DFT (r2SCAN) gives Al2 B2 Ca1 O7 (R32) a volume of 13.1 Å³/atom.
HSE06+D3 gives Cs2Se (Pnma) a volume of 41.1 Å³/atom.
DFT (r2SCAN) gives the (11-20) surface of LiMgAlH6 (P321) a surface energy of 0.62 J/m2.
DFT (r2SCAN) gives Na1 Te2 Y1 (R3̄m) a volume of 31.8 Å³/atom.
r2SCAN+D4 predicts that AuBTe2 (Ibam) has a net moment of 0.00 μB/atom.
DFT (r2SCAN) gives LaOBr (P4/nmm) an electronic permittivity of 4.30, a lowest optical vibration at Γ of 90 cm⁻¹, a highest vibration at Γ, with the longitudinal shift of 528 cm⁻¹ and a mean frequency of the polar vibrations of 119 cm⁻¹.
r2SCAN, for the best-conducting or the mean polarisation predicts that IrI3F2 (C2/m) has an energy of the lowest plasmon for the best-conducting or the mean polarisation of 4.14 eV.
r2SCAN, of the electrons alone, at long wavelengths predicts that As2 Re1 Rh1 Te2 (P2₁2₁2) has a birefringence of 0.883 and a refractive index of 4.828.
DFT (r2SCAN) gives CsB(OH)₄·2H₂O (C2) an energy of formation of -1.43 eV/atom.
an independent-particle absorption spectrum (r2SCAN, shifted to HSE06's gap) gives BaBO2(OH) (P21/c) (gap: HSE06, wavelength: 589, thickness: 500) a calculated height of the onset of absorption above the band gap of 0.49 eV, a refractive index at 589 nm of 1.72 and a birefringence at 589 nm of 0.120.
DFT (r2SCAN) predicts that F2 H1 Li3 Pd1 (P3m1) has a density of 4.14 g/cm³, an energy above competing phases of 84 meV/atom, a cohesive energy of 3.75 eV/atom and a states at Fermi level of 0.08 per eV per atom.
r2SCAN+rVV10 predicts that Ag1 Na2 Sb1 (R3m) has an energy of formation of -0.37 eV/atom.
r2SCAN+rVV10 predicts that Cs2AgAuCl6 (I4/mmm) (remark: without LO-TO splitting) has a top optical phonon of 325 cm-1.
DFT (r2SCAN) gives half-Heusler MgPdSb (F-43m) a phonon-limited resistivity at 300 K of 10.4 μΩ cm.
r2SCAN+D4 gives CuSe2Cl (P21/c) a holes' least distance to the next band, among the states near their edge of 0.00 eV, a hole mass in the lightest direction of 1.00 mₑ, a hole mass in the heaviest direction of 16.66 mₑ, a holes' distance to the next band at their edge of 0.06 eV, a ratio of the heaviest to the lightest hole mass within the layers of 1.3 and a hole mass in the lightest direction within the layers of 1.01 mₑ.
time-dependent r2SCAN gives Li2 Mg1 S4 Si1 (Pc) a main peak of electron energy loss by TDDFT of 18.0 eV.
DFT-LDA predicts that La2MgO4 (Cmce) has a calculated band gap of 3.10 eV.
BEEF-vdW predicts that As6 Cu8 Li15 (R3̄m) has a net moment of 0.00 μB/atom.
DFT (PBEsol) gives Al1 Ge1 Li1 (P4/nmm) (wavelength: 250, thickness: 10) a yellowness b* of -11, a chroma C* of 11, a share of sunlight that a flat surface absorbs of 53 %, a transmittance of daylight through a film 10 nm thick of 17 %, a width of the hyperbolic range of photon energy of 0.20 eV and a contrast of the reflectance between polarisations at 250 nm of 2 points.
DFT (r2SCAN) predicts that C3 La2 V2 (C2/m) has a density of 6.16 g/cm³, an energy above competing phases of 38 meV/atom, a cohesive energy of 6.15 eV/atom and a states at Fermi level of 0.56 per eV per atom.
DFT (r2SCAN) gives Ga1 In1 Mg5 (Ima2) a share of sunlight that a flat surface absorbs of 27 %, a plasmonic quality −ε1/ε2 at 250 nm of 3.36, a reflectance at 250 nm of 82 %, a transmittance of daylight through a film 10 nm thick of 12 %, a contrast of the reflectance between polarisations at 250 nm of 1 points and a ratio of the second-greatest to the greatest of the three principal plasma energies of 0.95.
DFT (r2SCAN) predicts that Co1 Ge2 H6 Mg6 (Immm) has a density of 3.09 g/cm³, a cohesive energy of 2.74 eV/atom and a states at Fermi level of 0.104 per eV per atom.
hybrid DFT (HSE06) gives Hf1 O2 Se2 Zr1 (R3) a calculated least direct gap of 3.19 eV.
r2SCAN+D4 gives Cl2 I2 Ta1 (Immm) a calculated band gap of 1.38 eV.